First-principles data

According to r2SCAN, Cu at the coincidence interface of Al(111) with Al2-terminated α-Al2O3(0001) (one solute atom per 0.83 nm², matched at 3:1 surface cells, rotated by 30°, Al2O3 strained by 2.8% and 2.8%) (remark: this method missed its lab check; an idealized interface, with no sites tried inside the Al2O3; the interface's composition is only metastable; the fracture surfaces are metastable; the conductor would break within itself first) has a solute-induced change in the work of separation per solute atom in the Rice-Wang model, solute on the Al side after fracture (negative = embrittling) of 0.10 eV and a ΔW_sep per unit area, solute staying with the Al slab on separation of 0.02 J m-2.
According to r2SCAN, an interstitial F atom at the Σ5 (310)[001] symmetric tilt boundary of L1₂ Al₃Sc (A = 1.06 nm² per solute) (remark: not checked against measurements) has a Rice-Wang strengthening energy per solute atom (positive = strengthening, negative = embrittling), solute in its most stable site on either fracture surface of -1.42 eV, a Δ(2γ_int), solute at its most stable site on either fracture surface of -0.22 J m-2 and a free-surface segregation energy ΔE_seg^FS in Al₃Sc, relative to the solute on an interstitial bulk site, for the most stable site on either fracture surface (negative = segregation favored) of -2.89 eV.
According to PBEsol, P substituting for W at the coincidence interface of tetragonal WSi2(110) with Si-terminated 3C-SiC(111) (areal solute density 1/0.71 nm⁻², commensurate 4:9 surface cells, θ = 0.2°, ε(SiC) = -1.7%, -2.5%) (remark: the same calculation in r2SCAN missed its lab check; an idealized interface, with no sites tried inside the SiC; includes a transfer of charge that parted faces wouldn't have) has a Rice-Wang change in cleavage work per impurity atom (negative when embrittling), impurity left on the SiC side of the cleaved interface of -3.48 eV.
At the r2SCAN level, O at the Σ13 (510)[001] symmetric tilt grain boundary in fcc Cu (one solute atom per 0.98 nm²) (remark: only its sign was checked against measurements) shows a Rice-Wang ΔW_sep per solute, no solute migration to a better surface site after cleavage (< 0 embrittling) of -0.88 eV and a solute-induced change in work of separation, without solute migration to a more stable surface site of -0.14 J m-2.
At the RPBE level, S substituting for Al at the coincidence interface of Al3Sc(111) with Si-terminated 3C-SiC(111) (one solute atom per 1.16 nm², matched at 4:13 surface cells, rotated by 13.9°, SiC strained by 4.1% and 4.1%) (remark: the same calculation in r2SCAN missed its lab check; an idealized interface, with no sites tried inside the SiC; the conductor would break within itself first) shows a Rice-Wang change in cleavage work per impurity atom (negative when embrittling), impurity left on the Al₃Sc side of the cleaved interface of -0.07 eV.
At the RPBE+D4 level, S substituting for Ti at the coincidence interface of C54 TiSi2(001) with two sheets of graphene (one solute atom per 0.59 nm², matched at 1:4 surface cells, rotated by 0.1°, graphene strained by -2.8% and -3.4%, with a the shortest axis and c the longest) (remark: the same calculation in r2SCAN missed its lab check; an idealized interface, with no sites tried inside the graphene) shows a Rice-Wang change in cleavage work per impurity atom (negative when embrittling), impurity left on the TiSi₂ side of the cleaved interface of -0.58 eV.
According to r2SCAN, C at the coincidence interface of Rh(111) with Ta-terminated WC-type TaN(0001) (one solute atom per 1.00 nm², matched at 16:13 surface cells, rotated by 13.9°, TaN strained by 1.5% and 1.5%) (remark: this method missed its lab check; an idealized interface, with no sites tried inside the TaN; the host has moments that may be an artifact; the conductor would break within itself first) has a Rice-Wang change in cleavage work per impurity atom (negative when embrittling), impurity left on the TaN side of the cleaved interface of -0.92 eV and a solute-induced change in the work of separation per unit area, with the solute left on the TaN fracture surface of -0.15 J m-2.
At the PBEsol level, cobalt impurity at the (11-24)[1-100] symmetric tilt boundary in hexagonal close-packed ruthenium (A = 0.65 nm² per solute) (remark: only its sign in r2SCAN was checked against measurements) shows a Rice-Wang strengthening energy per solute atom (positive = strengthening, negative = embrittling), solute in its most stable site on either fracture surface of -0.23 eV.